Relaxed structures from a DFT study of these cases:
- C on O's site with added H near the interface of amorphous Al2O3 on bixbyite In2O3(001)
- C on O's site near the interface of amorphous Al2O3 on bixbyite In2O3(001)

They can include metastable forms and reference structures, such as a clean host or a free molecule. Learned potentials proposed many of the starting structures, and made any amorphous part.

A periodic cell (Al44CIn48O137, charge +4), relaxed in r2SCAN:
230
Lattice="10.1571 0 0 0 10.1571 0 0 0 26.5713" pbc="T T T"
O 8.81 6.344 0.011
O 6.515 4.08 0.084
O 1.971 4.504 0.318
O 3.878 9.482 0.331
In 2.68 7.795 0.964
In 7.87 2.709 1.11
In 0.083 4.964 1.115
In 0.209 9.846 1.063
In 5.289 0.578 1.239
In 7.603 7.771 1.151
In 2.707 2.771 1.254
In 5.356 5.445 1.281
O 9.312 1.256 2.08
O 1.205 6.454 2.137
O 6.306 9.111 2.133
O 4.21 4.034 2.224
O 4.004 6.803 2.344
O 1.716 9.187 2.408
O 3.667 1.335 2.544
O 8.732 4.136 2.485
O 6.796 6.356 2.532
O 9.073 8.676 2.466
O 6.505 1.756 2.61
O 1.373 3.636 2.698
In 7.821 0.135 3.307
In 2.656 5.256 3.301
In 0.476 7.774 3.636
In 9.969 2.676 3.67
In 5.509 7.775 3.657
In 4.921 2.681 3.751
In 2.656 0.163 3.981
In 7.787 5.232 4.048
O 1.339 1.705 4.835
O 6.436 3.689 4.824
O 9.104 6.817 4.796
O 3.999 8.738 4.766
O 8.736 1.27 4.866
O 3.651 4.152 4.901
O 1.729 6.362 4.881
O 6.786 9.209 4.852
O 6.31 6.453 5.234
O 1.243 9.115 5.209
O 4.09 1.349 5.278
O 9.2 4.035 5.258
In 0.145 0.498 6.195
In 2.674 2.717 6.189
In 7.773 2.701 6.194
In 5.209 4.914 6.202
In 0.154 5.591 6.182
In 2.662 7.791 6.19
In 7.746 7.788 6.17
In 5.218 9.973 6.176
O 6.328 1.366 7.17
O 1.253 4.057 7.196
O 4.096 6.454 7.2
O 9.179 9.124 7.174
O 6.783 4.127 7.548
O 8.723 6.372 7.545
O 1.705 1.294 7.595
O 9.097 1.73 7.644
O 1.335 6.83 7.649
O 6.405 8.751 7.619
O 3.633 9.217 7.565
O 4.002 3.675 7.669
In 7.743 0.162 8.335
In 2.672 5.259 8.363
In 0.491 2.705 8.712
In 5.562 2.704 8.702
In 4.85 7.814 8.708
In 9.931 7.784 8.708
In 7.747 5.261 9.038
In 2.668 0.184 9.09
O 9.123 3.683 9.848
O 6.798 1.253 9.927
O 4.035 1.755 9.931
O 6.378 6.849 9.863
O 1.291 8.772 9.894
O 8.666 9.211 9.932
O 1.713 4.162 9.957
O 3.608 6.384 9.965
O 6.353 4.061 10.285
O 9.146 6.452 10.33
O 1.269 1.378 10.411
O 4.064 9.162 10.365
In 5.24 0.532 11.25
In 7.787 2.706 11.175
In 2.71 2.789 11.241
In 0.145 4.915 11.213
In 5.191 5.589 11.181
In 2.639 7.798 11.242
In 7.704 7.793 11.242
In 0.038 9.985 11.213
O 4.111 4.121 12.234
O 1.217 6.428 12.276
O 9.191 1.361 12.354
O 6.219 9.131 12.39
O 6.438 1.866 12.592
O 8.785 4.104 12.605
O 6.723 6.295 12.603
O 8.989 8.75 12.678
O 1.528 9.134 12.68
O 3.713 1.413 12.805
O 1.397 3.654 12.774
O 3.958 6.961 12.765
In 7.663 0.196 13.406
In 2.659 5.359 13.449
In 2.366 0.362 13.829
In 9.988 2.759 13.789
In 4.969 2.866 13.806
In 0.338 7.683 13.807
In 5.595 7.581 13.851
In 7.784 5.194 14.034
O 8.859 6.717 14.766
O 3.729 4.328 14.879
O 6.516 3.841 15.04
O 8.604 1.208 15.114
O 1.088 1.429 15.087
O 1.806 6.691 15.078
O 6.871 8.952 15.08
O 6.013 1.408 15.167
O 9.033 3.726 15.484
O 3.026 9.37 15.471
O 6.043 6.442 15.577
O 9.78 8.96 15.571
Al 7.444 2.423 15.729
Al 8.263 8 15.794
Al 9.965 0.462 15.952
Al 5.804 10.07 16.008
C 3.808 0.029 16.081
O 1.471 3.827 16.326
Al 6.007 4.914 16.41
Al 3.095 4.626 16.471
O 3.34 1.139 16.561
Al 1.77 2.078 16.812
Al 9.978 4.551 16.768
Al 1.605 6.995 16.794
O 4.66 4.008 17.192
O 0.099 6.214 17.274
O 7.516 4.924 17.424
O 0.459 1.037 17.513
O 7.238 2.176 17.465
O 8.253 7.827 17.541
O 2.869 5.989 17.611
O 6.241 9.761 17.63
O 1.318 8.367 17.914
O 2.385 2.813 18.394
O 9.671 3.767 18.361
Al 7.769 6.352 18.428
Al 9.838 7.854 18.55
Al 4.157 3.097 18.62
Al 7.907 3.374 18.607
Al 6.627 0.924 18.778
O 4.139 8.395 18.803
Al 5.838 8.478 18.9
O 6.271 6.763 19.201
Al 2.533 8.702 19.25
Al 0.634 0.629 19.299
O 4.95 1.66 19.281
Al 0.996 3.534 19.388
Al 3.088 5.976 19.472
O 9.637 9.419 19.572
O 2.317 0.225 19.7
O 6.699 4.062 19.686
O 4.103 4.447 19.739
O 9 6.712 19.677
O 7.775 1.848 19.844
O 6.76 9.616 19.936
O 1.664 4.946 20.123
O 0.301 2.115 20.197
O 2.047 7.31 20.213
Al 5.891 5.466 20.593
Al 3.969 0.924 20.759
Al 8.294 9.621 20.829
Al 6.485 2.714 20.963
O 4.345 6.446 20.987
Al 8.613 6.658 21.439
O 3.089 2.364 21.495
Al 3.749 4.029 21.499
Al 9.247 2.269 21.569
O 5.57 1.313 21.692
O 7.235 5.692 21.749
Al 1.626 6.135 21.679
O 3.74 9.517 21.742
O 5.446 4.018 21.838
O 7.955 8.256 21.901
O 9.129 0.526 21.994
O 7.777 3.019 22.094
O 10.078 6.039 22.144
Al 3.999 7.74 22.174
O 0.145 3.365 22.476
O 2.491 4.643 22.532
Al 1.793 2.812 22.818
O 2.416 7.327 22.821
O 1.457 0.964 22.94
Al 2.925 0.018 23.185
Al 6.952 4.253 23.153
Al 10.142 0.074 23.43
Al 6.931 8.258 23.429
Al 5.739 1.2 23.463
Al 10.018 4.862 23.536
O 5.21 7.724 23.469
O 0.111 8.565 23.942
O 6.9 10.019 23.963
O 4.099 0.964 24.076
O 6.177 2.745 24.147
O 8.445 4.653 24.213
O 6.142 5.413 24.2
O 7.955 7.346 24.488
Al 1.768 7.706 24.546
O 1.591 3.231 24.566
O 0.908 5.879 24.599
O 2.53 9.342 24.624
O 9.473 1.084 24.763
Al 4.837 6.356 24.917
Al 2.349 4.918 25.25
O 4.107 4.575 25.259
Al 7.916 0.368 25.382
Al 7.488 5.756 25.351
Al 9.456 7.774 25.421
O 3.144 6.807 25.46
Al 0.462 2.271 25.583
Al 5.283 3.276 25.577
Al 3.239 0.482 25.739
O 6.012 6.75 26.313
O 0.895 8.097 26.313
O 8.614 9.168 26.305
O 4.227 2.017 26.418
O 1.603 1.185 26.488
O 6.925 1.21 26.495
O 9.592 3.25 26.561

A periodic cell (Al44CIn48O137, charge +2), relaxed in r2SCAN:
230
Lattice="10.1571 0 0 0 10.1571 0 0 0 26.5713" pbc="T T T"
O 6.501 4.055 0.1
O 1.967 4.504 0.305
O 3.879 9.473 0.354
In 2.673 7.78 0.97
In 7.874 2.704 1.116
In 0.083 4.963 1.103
In 0.207 9.836 1.074
In 7.604 7.761 1.153
In 5.29 0.578 1.254
In 2.707 2.778 1.261
In 5.352 5.439 1.276
O 9.311 1.253 2.092
O 1.197 6.448 2.15
O 6.311 9.107 2.14
O 4.205 4.036 2.235
O 4.005 6.8 2.348
O 1.716 9.182 2.42
O 8.732 4.142 2.486
O 6.792 6.351 2.534
O 9.073 8.67 2.473
O 3.666 1.339 2.557
O 6.504 1.756 2.622
O 1.368 3.641 2.698
In 7.824 0.136 3.328
In 2.652 5.258 3.324
In 9.967 2.686 3.688
In 0.479 7.776 3.66
In 5.511 7.778 3.675
In 4.92 2.688 3.773
In 2.656 0.171 4.003
In 7.79 5.241 4.066
O 1.341 1.721 4.845
O 6.438 3.699 4.839
O 9.101 6.83 4.813
O 3.999 8.743 4.776
O 8.735 1.287 4.878
O 3.653 4.161 4.912
O 1.729 6.376 4.899
O 6.783 9.214 4.864
O 6.312 6.461 5.245
O 1.243 9.13 5.223
O 4.09 1.358 5.293
O 9.204 4.051 5.27
In 0.148 0.519 6.228
In 2.671 2.735 6.224
In 7.774 2.72 6.231
In 5.209 4.929 6.237
In 0.15 5.61 6.227
In 2.665 7.807 6.227
In 7.748 7.802 6.209
In 5.22 9.984 6.211
O 6.33 1.383 7.19
O 1.256 4.08 7.226
O 4.098 6.473 7.227
O 9.178 9.146 7.188
O 1.704 1.317 7.602
O 6.786 4.149 7.571
O 8.724 6.392 7.567
O 6.407 8.77 7.641
O 3.635 9.238 7.577
O 9.102 1.752 7.658
O 4.007 3.699 7.673
O 1.336 6.85 7.673
In 7.746 0.19 8.392
In 2.679 5.28 8.427
In 5.553 2.721 8.743
In 0.484 2.733 8.767
In 4.857 7.83 8.763
In 9.948 7.825 8.754
In 2.679 0.228 9.12
In 7.745 5.282 9.086
O 4.011 1.806 9.943
O 9.101 3.716 9.869
O 6.388 6.853 9.886
O 1.32 8.822 9.909
O 8.705 9.252 9.95
O 6.777 1.29 9.96
O 1.723 4.171 9.996
O 3.625 6.408 10.01
O 6.305 4.08 10.31
O 9.17 6.485 10.334
O 1.254 1.433 10.4
O 4.094 9.2 10.354
In 7.738 2.747 11.25
In 5.201 0.587 11.326
In 2.694 2.791 11.348
In 0.164 4.96 11.262
In 5.175 5.583 11.275
In 7.726 7.817 11.259
In 2.668 7.886 11.308
In 0.101 10.043 11.292
O 1.28 6.49 12.247
O 9.161 1.417 12.347
O 4.092 4.119 12.425
O 6.247 9.14 12.365
O 8.768 4.143 12.576
O 6.773 6.282 12.588
O 3.64 1.353 12.742
O 6.386 1.868 12.682
O 9.02 8.815 12.658
O 1.61 9.273 12.738
O 1.404 3.763 12.826
O 4.004 7.001 12.774
In 7.672 0.226 13.4
In 2.69 5.435 13.559
In 9.979 2.808 13.786
In 5.674 7.596 13.824
In 0.406 7.784 13.759
In 4.737 2.714 14.038
In 7.813 5.179 14.104
In 2.651 0.269 14.212
O 8.965 6.756 14.644
O 0.971 1.414 14.957
O 6.482 3.673 15.041
O 1.727 6.697 15.033
O 7.034 8.945 15.03
O 4.063 4.894 15.109
O 5.879 1.166 15.222
O 8.537 1.284 15.154
O 9.13 3.952 15.381
O 6.344 6.428 15.458
C 3.832 9.025 15.482
O 9.828 9.002 15.617
O 3.364 1.985 15.653
Al 8.357 7.96 15.731
Al 7.18 2.202 15.779
Al 9.938 0.526 15.924
Al 5.7 9.755 15.888
O 1.505 3.975 16.184
Al 5.797 4.912 16.164
O 3.403 8.178 16.269
Al 1.849 2.21 16.514
Al 3.143 4.599 16.576
Al 10.081 4.731 16.643
Al 1.762 7.139 16.759
O 4.728 3.975 17.246
O 0.147 6.384 17.227
O 7.407 4.937 17.337
O 0.596 1.12 17.41
O 7.245 2.058 17.546
O 8.181 7.853 17.477
O 5.834 9.656 17.603
O 2.822 5.956 17.67
O 1.321 8.432 17.979
O 9.693 3.879 18.232
O 2.416 2.9 18.259
Al 7.704 6.373 18.323
Al 7.9 3.522 18.353
Al 9.805 7.871 18.453
Al 4.168 3.099 18.629
Al 6.498 0.781 18.764
Al 5.66 8.323 18.878
O 3.973 8.003 19.03
O 6.194 6.634 19.143
Al 0.636 0.671 19.176
O 4.902 1.631 19.309
Al 1.018 3.59 19.282
Al 2.421 8.686 19.373
Al 3.183 6.122 19.474
O 9.584 9.49 19.46
O 8.938 6.728 19.59
O 2.319 0.248 19.71
O 6.821 3.875 19.677
O 4.213 4.49 19.711
O 6.613 9.419 19.846
O 7.684 1.412 20.026
O 0.264 2.173 20.089
O 1.78 4.888 20.172
O 1.936 7.289 20.307
Al 5.899 5.329 20.52
Al 8.188 9.797 20.709
Al 3.916 0.939 20.786
Al 6.519 2.566 20.951
O 4.315 6.334 21.107
Al 8.576 6.712 21.351
O 3.086 2.415 21.483
Al 3.733 4.124 21.466
Al 9.294 2.254 21.551
O 5.524 1.243 21.73
O 7.229 5.681 21.68
Al 1.612 6.113 21.685
O 3.694 9.486 21.748
O 5.462 3.939 21.794
O 7.934 8.331 21.83
O 9.197 0.514 21.978
O 7.797 2.97 22.081
O 10.035 6.047 22.098
Al 3.992 7.708 22.202
O 0.166 3.355 22.493
O 2.5 4.642 22.612
Al 1.827 2.822 22.826
O 2.411 7.307 22.862
O 1.489 0.959 22.953
Al 6.929 4.239 23.091
Al 2.927 10.14 23.214
Al 0 0.062 23.407
Al 6.947 8.281 23.369
Al 5.728 1.182 23.484
Al 9.974 4.881 23.482
O 5.217 7.747 23.481
O 0.116 8.557 23.952
O 6.911 10.023 23.968
O 4.102 0.922 24.111
O 6.165 2.735 24.146
O 8.415 4.647 24.178
O 6.122 5.406 24.159
O 7.951 7.354 24.449
O 1.644 3.172 24.594
O 0.883 5.843 24.584
Al 1.76 7.687 24.558
O 2.514 9.328 24.66
O 9.491 1.061 24.768
Al 4.831 6.351 24.907
Al 2.341 4.877 25.215
O 4.113 4.572 25.284
Al 7.476 5.771 25.297
Al 7.926 0.362 25.38
Al 9.444 7.771 25.409
O 3.138 6.796 25.466
Al 0.473 2.25 25.583
Al 5.281 3.265 25.58
Al 3.233 0.469 25.76
O 6.016 6.733 26.296
O 0.881 8.069 26.325
O 8.61 9.155 26.307
O 4.225 2.008 26.432
O 1.599 1.168 26.52
O 6.936 1.196 26.504
O 9.596 3.236 26.555
O 8.793 6.338 26.556

A periodic cell (Al44CIn48O137, charge +3, net moment 1 μB), relaxed in r2SCAN:
230
Lattice="10.1571 0 0 0 10.1571 0 0 0 26.5713" pbc="T T T"
O 6.529 4.085 0.077
O 1.978 4.519 0.315
O 3.889 9.48 0.344
In 2.681 7.793 0.965
In 7.888 2.721 1.107
In 0.091 4.98 1.097
In 0.215 9.845 1.068
In 5.299 0.588 1.245
In 7.609 7.773 1.15
In 2.717 2.788 1.256
In 5.358 5.452 1.268
O 9.322 1.267 2.082
O 1.206 6.462 2.146
O 6.319 9.121 2.135
O 4.22 4.046 2.225
O 4.013 6.814 2.345
O 1.727 9.195 2.415
O 8.745 4.155 2.479
O 6.798 6.363 2.528
O 9.081 8.684 2.467
O 3.68 1.351 2.55
O 6.516 1.771 2.61
O 1.385 3.651 2.699
In 7.834 0.152 3.313
In 2.663 5.272 3.31
In 0.49 7.793 3.647
In 9.98 2.699 3.675
In 5.519 7.792 3.664
In 4.935 2.702 3.757
In 2.667 0.186 3.99
In 7.802 5.256 4.052
O 1.354 1.734 4.839
O 6.45 3.715 4.825
O 9.114 6.846 4.803
O 4.014 8.763 4.773
O 8.748 1.298 4.867
O 3.668 4.179 4.903
O 1.744 6.391 4.892
O 6.797 9.233 4.857
O 6.326 6.48 5.238
O 1.256 9.144 5.215
O 4.104 1.376 5.285
O 9.216 4.066 5.26
In 0.16 0.533 6.208
In 7.787 2.733 6.206
In 2.688 2.752 6.203
In 5.222 4.946 6.214
In 0.165 5.629 6.203
In 2.678 7.824 6.207
In 7.762 7.821 6.189
In 5.236 10.004 6.192
O 6.345 1.399 7.183
O 1.275 4.103 7.202
O 4.115 6.492 7.214
O 9.195 9.162 7.184
O 6.799 4.166 7.548
O 1.719 1.332 7.595
O 9.113 1.768 7.644
O 8.746 6.417 7.554
O 6.422 8.789 7.632
O 3.646 9.256 7.575
O 4.019 3.717 7.671
O 1.353 6.88 7.668
In 7.764 0.203 8.37
In 2.694 5.308 8.398
In 5.572 2.741 8.717
In 0.502 2.753 8.723
In 9.965 7.847 8.741
In 4.864 7.857 8.737
In 7.766 5.3 9.046
In 2.687 0.235 9.105
O 9.131 3.736 9.837
O 6.799 1.298 9.949
O 4.037 1.804 9.933
O 6.407 6.888 9.867
O 8.723 9.274 9.948
O 1.729 4.203 9.959
O 3.627 6.456 9.996
O 1.332 8.835 9.95
O 6.354 4.099 10.28
O 9.174 6.504 10.32
O 1.267 1.441 10.391
O 4.101 9.219 10.371
In 7.791 2.759 11.194
In 0.171 4.98 11.221
In 5.211 5.628 11.197
In 7.747 7.835 11.242
In 5.23 0.595 11.294
In 2.7 2.812 11.273
In 2.688 7.905 11.325
In 0.117 10.055 11.291
O 4.104 4.172 12.236
O 9.18 1.424 12.348
O 1.246 6.53 12.253
O 6.267 9.156 12.367
O 6.434 1.903 12.637
O 8.788 4.157 12.557
O 6.777 6.284 12.59
O 9.043 8.829 12.656
O 3.672 1.448 12.788
O 1.409 3.757 12.759
O 3.997 7.014 12.807
O 1.644 9.282 12.846
In 7.69 0.23 13.387
In 2.654 5.426 13.462
In 10.006 2.825 13.767
In 4.898 2.892 13.802
In 5.693 7.584 13.825
In 0.369 7.781 13.808
In 7.855 5.189 14.089
In 2.608 0.397 14.2
O 8.82 6.861 14.653
O 3.862 4.515 14.892
O 0.936 1.451 14.996
O 8.477 1.287 15.147
O 6.546 3.739 15.058
O 1.678 6.614 15.059
O 6.863 9.002 15.085
O 5.767 1.304 15.179
O 9.198 3.987 15.349
O 6.149 6.407 15.536
C 3.785 8.999 15.5
O 9.75 9.042 15.61
Al 7.141 2.215 15.772
Al 8.256 8.056 15.769
Al 9.885 0.561 15.942
Al 5.548 9.935 15.924
O 3.251 1.173 16.099
O 3.282 8.213 16.234
O 1.551 3.794 16.29
Al 5.976 4.877 16.337
Al 3.131 4.59 16.473
Al 1.855 2.026 16.737
Al 10.119 4.605 16.699
Al 1.646 7.028 16.791
O 4.689 3.939 17.172
O 0.089 6.27 17.257
O 7.474 4.882 17.392
O 0.469 1.074 17.486
O 7.207 2.052 17.53
O 8.175 7.849 17.51
O 2.827 5.919 17.609
O 5.798 9.68 17.603
O 1.276 8.368 17.962
O 9.71 3.785 18.284
O 2.413 2.781 18.387
Al 7.934 3.422 18.438
Al 7.75 6.343 18.359
Al 9.774 7.891 18.517
Al 4.161 3.09 18.625
Al 6.47 0.773 18.776
Al 5.663 8.303 18.855
O 3.967 7.966 18.953
O 6.206 6.612 19.115
Al 0.597 0.647 19.257
O 4.901 1.634 19.319
Al 2.42 8.661 19.332
Al 1.036 3.538 19.358
Al 3.196 6.113 19.451
O 9.564 9.463 19.52
O 8.949 6.722 19.628
O 2.29 0.207 19.706
O 6.809 3.872 19.682
O 4.225 4.5 19.677
O 6.6 9.409 19.839
O 7.673 1.427 19.989
O 0.257 2.146 20.171
O 1.804 4.874 20.177
O 1.946 7.271 20.28
Al 5.899 5.333 20.526
Al 8.157 9.796 20.74
Al 3.921 0.937 20.794
Al 6.511 2.57 20.961
O 4.327 6.35 21.084
Al 3.723 4.122 21.446
Al 8.575 6.717 21.392
O 3.084 2.413 21.477
Al 9.307 2.256 21.633
O 5.535 1.237 21.731
O 7.23 5.675 21.68
Al 1.621 6.115 21.688
O 3.699 9.487 21.741
O 5.451 3.942 21.783
O 7.909 8.33 21.845
O 9.164 0.513 22.008
O 7.796 2.977 22.08
O 10.044 6.048 22.106
Al 3.998 7.71 22.201
O 0.178 3.366 22.539
O 2.513 4.646 22.61
Al 1.846 2.826 22.849
O 1.481 0.958 22.94
O 2.412 7.316 22.851
Al 6.925 4.245 23.099
Al 2.921 10.137 23.208
Al 0.002 0.054 23.42
Al 6.937 8.286 23.395
Al 5.724 1.185 23.492
Al 9.975 4.897 23.504
O 5.21 7.754 23.487
O 0.114 8.547 23.948
O 6.906 10.029 23.98
O 4.092 0.93 24.1
O 6.161 2.744 24.138
O 8.412 4.652 24.181
O 6.12 5.418 24.154
O 7.952 7.35 24.453
O 1.682 3.167 24.611
O 0.895 5.845 24.592
Al 1.76 7.69 24.559
O 2.506 9.335 24.657
O 9.5 1.067 24.771
Al 4.833 6.362 24.91
Al 2.356 4.886 25.228
O 4.127 4.586 25.305
Al 7.469 5.762 25.313
Al 7.932 0.373 25.383
Al 9.443 7.773 25.413
O 3.14 6.804 25.461
Al 0.487 2.256 25.587
Al 5.293 3.276 25.582
Al 3.236 0.477 25.756
O 6.018 6.749 26.295
O 0.882 8.075 26.324
O 8.611 9.164 26.304
O 4.236 2.017 26.425
O 1.607 1.171 26.524
O 6.941 1.22 26.496
O 9.61 3.252 26.546
O 8.797 6.344 26.559

A periodic cell (Al44CIn48O137, charge +1, net moment 1 μB), relaxed in r2SCAN:
230
Lattice="10.1571 0 0 0 10.1571 0 0 0 26.5713" pbc="T T T"
O 6.49 4.037 0.112
O 1.962 4.499 0.294
O 3.874 9.467 0.356
In 2.667 7.773 0.969
In 7.868 2.693 1.12
In 0.08 4.952 1.102
In 7.599 7.753 1.15
In 0.201 9.831 1.075
In 5.284 0.572 1.257
In 2.701 2.775 1.258
In 5.345 5.431 1.272
O 9.304 1.245 2.096
O 1.188 6.441 2.148
O 6.304 9.098 2.137
O 4.195 4.032 2.236
O 3.998 6.793 2.344
O 1.708 9.175 2.419
O 8.722 4.137 2.487
O 6.784 6.345 2.531
O 9.065 8.663 2.472
O 3.654 1.334 2.556
O 6.493 1.748 2.625
O 1.354 3.636 2.691
In 7.814 0.128 3.335
In 2.641 5.252 3.329
In 9.955 2.683 3.697
In 0.466 7.767 3.664
In 5.5 7.773 3.678
In 4.906 2.682 3.778
In 2.642 0.165 4.007
In 7.775 5.235 4.071
O 1.327 1.714 4.845
O 6.423 3.692 4.841
O 9.083 6.826 4.814
O 3.981 8.736 4.77
O 8.72 1.284 4.88
O 3.636 4.15 4.91
O 1.709 6.369 4.897
O 6.767 9.207 4.864
O 6.297 6.452 5.241
O 1.223 9.126 5.22
O 4.073 1.35 5.291
O 9.186 4.047 5.272
In 0.13 0.512 6.24
In 2.653 2.726 6.234
In 7.756 2.716 6.246
In 5.192 4.923 6.244
In 0.127 5.608 6.241
In 2.643 7.802 6.234
In 7.728 7.796 6.22
In 5.2 9.977 6.221
O 6.311 1.378 7.193
O 1.234 4.071 7.224
O 4.074 6.468 7.207
O 9.154 9.14 7.192
O 1.684 1.31 7.601
O 6.765 4.146 7.577
O 8.694 6.384 7.571
O 6.382 8.763 7.64
O 3.611 9.235 7.569
O 9.085 1.746 7.661
O 3.99 3.691 7.669
O 1.302 6.847 7.67
In 7.722 0.184 8.412
In 2.654 5.271 8.43
In 0.463 2.728 8.784
In 5.53 2.721 8.763
In 4.83 7.819 8.771
In 9.909 7.817 8.779
In 2.656 0.22 9.13
In 7.71 5.287 9.11
O 3.986 1.798 9.941
O 9.071 3.712 9.87
O 6.362 6.855 9.897
O 1.29 8.818 9.9
O 6.753 1.299 9.961
O 1.697 4.158 9.998
O 3.598 6.401 9.971
O 8.672 9.243 9.961
O 6.276 4.088 10.324
O 9.124 6.482 10.349
O 4.067 9.192 10.344
O 1.229 1.422 10.398
In 5.178 0.576 11.341
In 7.713 2.75 11.271
In 0.132 4.955 11.274
In 5.146 5.595 11.307
In 7.672 7.821 11.315
In 2.631 7.868 11.298
In 0.08 10.037 11.315
In 2.67 2.773 11.369
O 1.234 6.485 12.237
O 9.138 1.421 12.352
O 4.07 4.088 12.431
O 6.219 9.154 12.371
O 8.732 4.154 12.585
O 6.699 6.343 12.649
O 3.629 1.342 12.741
O 6.369 1.872 12.688
O 3.965 6.913 12.671
O 9.009 8.82 12.667
O 1.607 9.27 12.732
O 1.37 3.758 12.819
In 7.647 0.22 13.426
In 2.665 5.42 13.555
In 9.956 2.808 13.807
In 0.409 7.795 13.771
In 5.484 7.646 13.922
In 4.743 2.716 14.04
In 7.796 5.233 14.106
In 2.732 0.2 14.238
O 8.982 6.775 14.658
O 1.021 1.402 14.943
O 6.5 3.691 15.044
O 1.708 6.661 15.02
O 8.574 1.337 15.149
O 4.095 4.952 15.105
O 7.067 9.013 15.061
O 5.89 1.188 15.236
O 9.155 4.005 15.378
C 3.961 8.898 15.354
O 6.391 6.457 15.489
O 9.838 9.014 15.622
O 3.397 2.081 15.653
Al 8.34 7.981 15.725
Al 7.192 2.217 15.784
Al 9.968 0.537 15.907
Al 5.666 9.766 15.887
O 1.527 3.991 16.186
Al 5.816 4.941 16.157
O 3.454 8.107 16.26
Al 1.87 2.225 16.485
Al 3.174 4.601 16.558
Al 10.121 4.782 16.628
Al 1.873 7.185 16.729
O 4.762 3.991 17.242
O 0.214 6.421 17.235
O 7.431 4.948 17.348
O 0.621 1.137 17.397
O 8.207 7.861 17.48
O 7.28 2.068 17.554
O 5.843 9.675 17.61
O 2.848 5.941 17.681
O 1.364 8.462 17.975
O 9.728 3.909 18.228
O 2.444 2.898 18.262
Al 7.936 3.542 18.345
Al 7.724 6.387 18.319
Al 9.853 7.858 18.417
Al 4.195 3.106 18.612
Al 6.531 0.786 18.756
Al 5.685 8.332 18.862
O 4.008 7.993 19.075
Al 0.67 0.668 19.152
O 6.22 6.642 19.157
O 4.941 1.652 19.321
Al 1.048 3.591 19.267
Al 2.451 8.688 19.366
Al 3.213 6.125 19.464
O 9.618 9.49 19.454
O 8.967 6.73 19.582
O 2.356 0.253 19.714
O 6.861 3.873 19.684
O 4.25 4.492 19.703
O 6.646 9.421 19.84
O 7.716 1.41 20.039
O 0.286 2.17 20.073
O 1.823 4.871 20.193
O 1.953 7.286 20.3
Al 5.921 5.318 20.509
Al 8.222 9.787 20.692
Al 3.924 0.945 20.776
Al 6.524 2.559 20.942
O 4.317 6.306 21.128
Al 8.592 6.707 21.333
Al 9.29 2.245 21.517
O 3.099 2.422 21.486
Al 3.737 4.145 21.455
O 5.53 1.236 21.731
O 7.244 5.679 21.683
Al 1.627 6.112 21.672
O 5.472 3.934 21.791
O 7.954 8.325 21.826
O 3.708 9.485 21.753
O 9.216 0.508 21.974
O 7.8 2.956 22.086
O 10.049 6.044 22.09
Al 3.998 7.704 22.192
O 0.167 3.346 22.474
O 2.509 4.64 22.633
Al 1.831 2.823 22.814
O 2.418 7.307 22.858
O 1.501 0.958 22.959
Al 6.935 4.232 23.08
Al 2.94 10.138 23.212
Al 0.009 0.063 23.402
Al 6.958 8.275 23.354
Al 5.737 1.178 23.479
Al 9.984 4.873 23.466
O 5.228 7.738 23.475
O 0.122 8.557 23.953
O 6.917 10.015 23.965
O 4.114 0.915 24.119
O 6.171 2.726 24.153
O 8.425 4.645 24.172
O 6.129 5.395 24.16
O 7.956 7.354 24.446
Al 1.765 7.684 24.549
O 1.632 3.172 24.586
O 0.881 5.846 24.581
O 2.52 9.324 24.658
O 9.492 1.054 24.767
Al 4.835 6.345 24.899
Al 2.34 4.872 25.2
O 4.114 4.566 25.285
Al 7.487 5.771 25.284
Al 7.928 0.353 25.377
Al 9.451 7.766 25.404
O 3.142 6.791 25.46
Al 0.469 2.246 25.578
Al 5.28 3.257 25.579
Al 3.234 0.463 25.759
O 6.019 6.724 26.293
O 0.884 8.066 26.324
O 8.613 9.147 26.306
O 4.223 2.003 26.434
O 1.597 1.164 26.517
O 6.937 1.18 26.508
O 9.591 3.224 26.558
O 8.794 6.332 26.553
